First-principles data

gaseous PdCp(allyl), name: (allyl)(cyclopentadienyl)palladium by G0W0@ωB97X-D3(BJ)//ωB97X-D3(BJ) (remark: not checked against measurements) -> binding energy of occupied level 19 (counted from the highest, with levels of like energy grouped) 22.0 eV, binding energy of occupied level 20 (counted from the highest, with levels of like energy grouped) 25.4 eV, binding energy of occupied level 21 (counted from the highest, with levels of like energy grouped) 26.5 eV
gaseous NiCp(allyl), name: (allyl)(cyclopentadienyl)nickel by G0W0@ωB97X-D3(BJ)//ωB97X-D3(BJ) (remark: not checked against measurements) -> binding energy of occupied level 19 (counted from the highest, with levels of like energy grouped) 25.3 eV, binding energy of occupied level 20 (counted from the highest, with levels of like energy grouped) 26.8 eV
gaseous Zr(NMe2)(OH)3, name: (dimethylamido)trihydroxozirconium by G0W0@ωB97X-D3(BJ)//ωB97X-D3(BJ) (remark: not checked against measurements) -> binding energy of occupied level 19 (counted from the highest, with levels of like energy grouped) 37.1 eV
gaseous Cu(hfac)(vtms), name: (hexafluoroacetylacetonato)(vinyltrimethylsilane)copper by G0W0@ωB97X-D3(BJ)//ωB97X-D3(BJ) (remark: not checked against measurements) -> binding energy of occupied level 19 (counted from the highest, with levels of like energy grouped) 15.1 eV, binding energy of occupied level 20 (counted from the highest, with levels of like energy grouped) 15.7 eV, binding energy of occupied level 21 (counted from the highest, with levels of like energy grouped) 15.8 eV, binding energy of occupied level 22 (counted from the highest, with levels of like energy grouped) 15.9 eV, binding energy of occupied level 23 (counted from the highest, with levels of like energy grouped) 16.1 eV, binding energy of occupied level 24 (counted from the highest, with levels of like energy grouped) 16.8 eV
gaseous W(CO)5(py), name: pentacarbonyl(pyridine)tungsten by G0W0@ωB97X-D3(BJ)//ωB97X-D3(BJ) (remark: not checked against measurements) -> binding energy of occupied level 19 (counted from the highest, with levels of like energy grouped) 17.2 eV, binding energy of occupied level 20 (counted from the highest, with levels of like energy grouped) 17.5 eV, binding energy of occupied level 21 (counted from the highest, with levels of like energy grouped) 18.2 eV, binding energy of occupied level 22 (counted from the highest, with levels of like energy grouped) 18.6 eV, binding energy of occupied level 23 (counted from the highest, with levels of like energy grouped) 18.9 eV, binding energy of occupied level 24 (counted from the highest, with levels of like energy grouped) 21.5 eV
gaseous MoEtCl4, name: tetrachloro(ethyl)molybdenum by G0W0@ωB97X-D3(BJ)//ωB97X-D3(BJ) (remark: not checked against measurements) -> binding energy of occupied level 19 (counted from the highest, with levels of like energy grouped) 21.3 eV, binding energy of occupied level 20 (counted from the highest, with levels of like energy grouped) 24.4 eV, binding energy of occupied level 21 (counted from the highest, with levels of like energy grouped) 24.8 eV, binding energy of occupied level 22 (counted from the highest, with levels of like energy grouped) 24.9 eV, binding energy of occupied level 23 (counted from the highest, with levels of like energy grouped) 24.9 eV, binding energy of occupied level 24 (counted from the highest, with levels of like energy grouped) 25.4 eV
gaseous IrCp(CO)2, name: dicarbonyl(cyclopentadienyl)iridium by G0W0@ωB97X-D3(BJ)//ωB97X-D3(BJ) (remark: not checked against measurements) -> binding energy of occupied level 19 (counted from the highest, with levels of like energy grouped) 34.0 eV
gaseous Si(OMe)3(OiPr), name: isopropoxytrimethoxysilane by G0W0@ωB97X-D3(BJ)//ωB97X-D3(BJ) -> binding energy of occupied level 19 (counted from the highest, with levels of like energy grouped) 19.7 eV
gaseous SiCl3(NiPr2), name: trichloro(diisopropylamino)silane by G0W0@ωB97X-D3(BJ)//ωB97X-D3(BJ) -> binding energy of occupied level 19 (counted from the highest, with levels of like energy grouped) 19.1 eV
gaseous CoCp(C4H6), name: (butadiene)(cyclopentadienyl)cobalt by G0W0@ωB97X-D3(BJ)//ωB97X-D3(BJ) (remark: not checked against measurements) -> binding energy of occupied level 19 (counted from the highest, with levels of like energy grouped) 18.0 eV, binding energy of occupied level 20 (counted from the highest, with levels of like energy grouped) 20.3 eV, binding energy of occupied level 21 (counted from the highest, with levels of like energy grouped) 22.5 eV, binding energy of occupied level 22 (counted from the highest, with levels of like energy grouped) 25.5 eV, binding energy of occupied level 23 (counted from the highest, with levels of like energy grouped) 27.1 eV
gaseous AsOBr2, name: dibromooxoarsenic by G0W0@ωB97X-D3(BJ)//ωB97X-D3(BJ) (remark: not checked against measurements) -> binding energy of occupied level 19 (counted from the highest, with levels of like energy grouped) 29.5 eV, binding energy of occupied level 20 (counted from the highest, with levels of like energy grouped) 30.5 eV
gaseous Ir(Me-amd)(cod), name: (1,5-cyclooctadiene)(N,N'-dimethylacetamidinato)iridium by G0W0@ωB97X-D3(BJ)//ωB97X-D3(BJ) (remark: not checked against measurements) -> binding energy of occupied level 19 (counted from the highest, with levels of like energy grouped) 16.7 eV, binding energy of occupied level 20 (counted from the highest, with levels of like energy grouped) 17.3 eV, binding energy of occupied level 21 (counted from the highest, with levels of like energy grouped) 17.7 eV, binding energy of occupied level 22 (counted from the highest, with levels of like energy grouped) 19.1 eV, binding energy of occupied level 23 (counted from the highest, with levels of like energy grouped) 20.9 eV, binding energy of occupied level 24 (counted from the highest, with levels of like energy grouped) 21.1 eV
gaseous CF3CH2OCF2CHF2, name: 1,1,2,2-tetrafluoroethyl 2,2,2-trifluoroethyl ether by G0W0@ωB97X-D3(BJ)//ωB97X-D3(BJ) (remark: not checked against measurements) -> binding energy of occupied level 19 (counted from the highest, with levels of like energy grouped) 26.9 eV, binding energy of occupied level 20 (counted from the highest, with levels of like energy grouped) 34.1 eV, binding energy of occupied level 21 (counted from the highest, with levels of like energy grouped) 38.7 eV, binding energy of occupied level 22 (counted from the highest, with levels of like energy grouped) 40.2 eV, binding energy of occupied level 23 (counted from the highest, with levels of like energy grouped) 41.4 eV
gaseous Hf(NMe2)3(NSi2H6), name: tris(dimethylamido)(disilylamido)hafnium by G0W0@ωB97X-D3(BJ)//ωB97X-D3(BJ) (remark: not checked against measurements) -> binding energy of occupied level 19 (counted from the highest, with levels of like energy grouped) 22.8 eV, binding energy of occupied level 20 (counted from the highest, with levels of like energy grouped) 24.5 eV, binding energy of occupied level 21 (counted from the highest, with levels of like energy grouped) 27.0 eV
gaseous Mo(iPrCp)2H2, name: dihydridobis(isopropylcyclopentadienyl)molybdenum by G0W0@ωB97X-D3(BJ)//ωB97X-D3(BJ) (remark: not checked against measurements) -> binding energy of occupied level 19 (counted from the highest, with levels of like energy grouped) 15.3 eV, binding energy of occupied level 20 (counted from the highest, with levels of like energy grouped) 16.7 eV, binding energy of occupied level 21 (counted from the highest, with levels of like energy grouped) 17.5 eV, binding energy of occupied level 22 (counted from the highest, with levels of like energy grouped) 17.9 eV, binding energy of occupied level 23 (counted from the highest, with levels of like energy grouped) 19.5 eV, binding energy of occupied level 24 (counted from the highest, with levels of like energy grouped) 22.0 eV
gaseous Ir(C5Me5)(C2H4), name: (ethylene)(pentamethylcyclopentadienyl)iridium by G0W0@ωB97X-D3(BJ)//ωB97X-D3(BJ) (remark: not checked against measurements) -> binding energy of occupied level 19 (counted from the highest, with levels of like energy grouped) 17.1 eV, binding energy of occupied level 20 (counted from the highest, with levels of like energy grouped) 18.3 eV, binding energy of occupied level 21 (counted from the highest, with levels of like energy grouped) 20.3 eV, binding energy of occupied level 22 (counted from the highest, with levels of like energy grouped) 23.0 eV, binding energy of occupied level 23 (counted from the highest, with levels of like energy grouped) 24.5 eV, binding energy of occupied level 24 (counted from the highest, with levels of like energy grouped) 27.3 eV